Computed values

## Sr<sub>2</sub>InGeS<sub>5</sub> in Cmc2<sub>1</sub>
r²SCAN results
formation energy from the elements: -1.40 eV atom⁻¹

## Ti<sub>2</sub>At<sub>3</sub>Cl<sub>3</sub> in P-62m
r2SCAN+rVV10 results
avg. Bader vol. (Ti): 10.4 Å3
avg. Bader vol. (At): 48.2 Å3
avg. Bader vol. (Cl): 32.0 Å3

## RaLa2Mn2O7 in I4/mmm
r2SCAN+U results
reflectance at 450 nm: 10 %
reflectance at 550 nm: 9 %
reflectance at 633 nm: 12 %
reflectance at 650 nm: 16 %

## Sr4Ca8Mg in C2/m
r²SCAN results
shear modulus G: 7.6 GPa
Young's modulus of elasticity: 19.6 GPa
ν: 0.30
mass per unit volume: 1.96 g cm⁻³
bulk modulus of elasticity: 16.0 GPa
universal elastic anisotropy index: 5.9

## Ta2RhAu in P4mm
r²SCAN results
absorption cross section per unit volume of a small sphere in water from 400 to 700 nm: 8.9 μm²/μm³
absorption cross section per unit volume of a small sphere in water from 700 to 1350 nm: 4.6 μm²/μm³

## Cs<sub>3</sub>Pr<sub>2</sub>NdSe<sub>6</sub> in C2/m
r2SCAN+rVV10 shifted to the HSE06 gap results
remark: 4f levels left out
direct absorption onset at α = 1 μm⁻¹: 3.07 eV
theoretical onset–gap separation (E<sub>onset</sub> − E<sub>gap</sub>): 0.50 eV
direct absorption onset at α = 10 μm⁻¹: 3.20 eV
absorption coefficient at 589 nm from direct transitions: 0.00 per μm
maximum theoretical PV efficiency for a 0.5-micrometer-thick absorber (direct absorption only): 3.1 %

## Ra<sub>2</sub>ZnReO<sub>6</sub> in Fm-3m
r²SCAN results
magnetic moment per atom: 0.10 μB/atom

## Ca<sub>4</sub>Te<sub>3</sub>Br<sub>2</sub> in C2/m
r2SCAN+rVV10 shifted to the HSE06 gap results
refractive index at 589 nm at 55° to the c axis: 2.20
refractive index n at 22° from [100] (λ = 589 nm): 2.31
b-axis refractive index at 589 nm: 2.33

## Ca<sub>2</sub>PtZn<sub>6</sub> in P-3m1
r²SCAN results
unscreened Drude ħω_p: 4.94 eV
unscreened plasma energy (minimum over polarisation directions): 4.77 eV
energy of the lowest plasmon mode: 11.67 eV
plasmonic quality factor −ε<sub>1</sub>/ε<sub>2</sub> at 633 nm: 1.1
fraction of incident sunlight absorbed by an opaque specimen: 27 %
luminous transmittance T<sub>lum</sub> for a 10 nm thin film: 26 %

## KLiFeCl<sub>4</sub> in P2<sub>1</sub>
r2SCAN+U+rVV10 results
site-averaged Fe spin moment (incl. induced contributions): 4 μB

## C<sub>8</sub>H<sub>13</sub>NO<sub>5</sub>S in Cmc2<sub>1</sub>
r2SCAN+rVV10 shifted to the HSE06 gap results
refractive index n<sub>a</sub> at 589 nm: 1.67
b-axis refractive index at 589 nm: 1.60
refractive index n in the crystallographic c direction at λ = 589 nm: 1.70

## Ni2AsSe2 in P63/mmc
r2SCAN+rVV10 results
modulus of the arsenic nuclear quadrupole coupling e²Qq/h: 87.1 MHz
highest As NQR frequency: 43.5 MHz
zz component of the Se electric-field-gradient tensor in its principal axis system: 1.41 ×10²¹ V/m²
asymmetry parameter of the electric field gradient at Se: 0.00

## Na<sub>3</sub>Tl<sub>3</sub>PdO<sub>8</sub> in R-3m
r²SCAN results
formation energy from the elements: -1.10 eV atom⁻¹

## SrRhPdP<sub>2</sub> in I-4m2
r²SCAN results
spectral width of the hyperbolic regime: 0.00 eV
mean imaginary part of the interband dielectric function from 800 to 2500 nm: 25

## PrAsS in Pnma
r²SCAN results
mean atomic volume: 23.3 Å³ per atom

## NbPCl10 in P-1
r2SCAN+rVV10 results
shear modulus G: 7.0 GPa
Young's modulus of elasticity: 17.6 GPa
ν: 0.26
mass per unit volume: 2.57 g cm⁻³
bulk modulus of elasticity: 12.2 GPa
universal elastic anisotropy index: 0.35